r²SCAN+U gives hexagonal MoAgF$_8$ (P6$_3$) a net spin moment of 0.00 μB per atom.
r²SCAN+U predicts that monoclinic Ni$_3$O$_4$H (C2/m) has a theoretical density of 5.57 g cm⁻³ and an energy relative to competing phases of 93 meV per atom.
HSE06 hybrid DFT gives triclinic NbNa$_7$SiSe$_8$ (P1) a volume of 27.5 Å³ per atom.
r²SCAN+U predicts that cubic MnKRbF$_6$ (F$\bar{4}$3m) (remark: the magnetic order is undecided) has a max. atomic moment of 2.50 μB, a net magnetization of 0.24 T and a ferromagnetic stabilization energy relative to the lowest competing magnetic order of 0.0 meV per magnetic atom.
r2SCAN meta-GGA gives rhombohedral PdHgCaF$_6$ (R$\bar{3}$) a max. atomic moment of 1.41 μB, a net magnetization of 0.00 T and a ferromagnetic stabilization energy relative to the lowest competing magnetic order of -5 meV per magnetic atom.
r2SCAN meta-GGA gives hexagonal Rh$_3$LuB$_2$ (P6/mmm) a theoretical density of 10.87 g cm⁻³, an energy relative to competing phases of 2 meV per atom, an E$_{coh}$ of 6.27 eV atom⁻¹ and a DOS at the Fermi level of 0.36 per eV per atom.
r²SCAN+D4 gives triclinic P$_2$S$_9$ (P1) a volume of 25.4 Å³ per atom.
r²SCANh gives hexagonal SnCuY$_3$S$_7$ (P6$_3$) a theoretical direct band gap of 2.53 eV, a theoretical E$_g$ (with SOC) of 2.52 eV, a theoretical density of 4.37 g cm⁻³ and an energy relative to competing phases of 10 meV per atom. Measurements on it find a density of 4.468 g/cm³ (hexagonal, X-ray density).
HSE06 hybrid DFT gives monoclinic MnNaF$_4$ (P2$_1$/c) a theoretical bandgap of 4.16 eV.
r2SCAN meta-GGA gives tetragonal Mo$_4$HfSb$_4$ (I4/m) a shear elastic modulus of 78 GPa and a Young's modulus of 193 GPa.
r²SCAN+rVV10 gives diaboleite (Pb$_2$CuO$_4$H$_4$Cl$_2$) a theoretical direct band gap of 1.58 eV.
r2SCAN meta-GGA predicts that monoclinic FeRbS$_2$ (C2) has a theoretical direct band gap of 1.22 eV.
r²SCAN+rVV10 gives orthorhombic ordered Cs$_{0.8}$K$_{0.2}$Br (Amm2) a formation energy from the elements of -2.02 eV atom⁻¹.
r2SCAN meta-GGA predicts that hexagonal Al$_3$CuMg$_2$ (P6$_3$/mmc) has a net spin moment of 0.00 μB per atom.
r2SCAN meta-GGA gives tetragonal ordered Na$_{0.2}$Li$_{0.8}$F (I4/m) a theoretical density of 2.72 g cm⁻³, an energy relative to competing phases of 40 meV per atom and an E$_{coh}$ of 4.27 eV atom⁻¹.
DFT (PBE) gives rhombohedral MnHfB$_2$O$_6$ (R$\bar{3}$) a max. atomic moment of 4.25 μB, a net magnetization of 0.00 T and a ferromagnetic stabilization energy relative to the lowest competing magnetic order of -3 meV per magnetic atom.